Calculated properties

According to DFT (r2SCAN), Ag2InSbSe4 (I-4m2) (+1% biaxial strain in the (001) plane, other dimensions held) has an average nearest-neighbor distance ⟨d_NN⟩ of 2.830 Å, a shortest Ag–neighbor distance in the first coordination shell of 2.856 Å and a longest Ag–neighbour distance in the first coordination sphere of 2.990 Å.